We ran DFT (PBEsol) on As2 C6 Sn2 Ta2 Ti7 [No. 10] and found that its average volume per atom is 13.4 Å3/atom. When Cd5 Fe6 O14 [No. 36] is calculated with r2SCAN meta-GGA, the average volume per atom is 13.5 Å3/atom. When Rb2GaO2F [Pna21] is calculated with r2SCAN meta-GGA, the average volume per atom is 19.7 Å3/atom. We ran r2SCAN meta-GGA on Sc10Pt9 [I4/m] and found that its average volume per atom is 18.4 Å3/atom. When Fe3 O8 Rh1 Zn2 [No. 166] is calculated with r2SCAN+U, the average volume per atom is 10.8 Å3/atom. When Hg1 S1 Se1 Zn1 [No. 160] is calculated with HSE06+D3, the average volume per atom is 23.5 Å3/atom. We ran r2SCAN meta-GGA on Zr32Au14C16PS [Amm2] and found that its average volume per atom is 16.8 Å3/atom. When Al1 Fe1 N1 [No. 123] is calculated with r2SCAN meta-GGA, the average volume per atom is 9.7 Å3/atom. When Ge2 Mg1 Ni1 O6 [No. 15] is calculated with r2SCAN meta-GGA, the average volume per atom is 10.8 Å3/atom. When Cs1 Sc3 Te5 [No. 11] is calculated with r2SCAN+rVV10, the average volume per atom is 32.9 Å3/atom. When CsMgTeF [P-42m] is calculated with r2SCAN+rVV10, the average volume per atom is 32.8 Å3/atom. We ran r2SCAN meta-GGA on Hg1 Ir2 K1 Pb5 [No. 140] and found that its average volume per atom is 29.0 Å3/atom.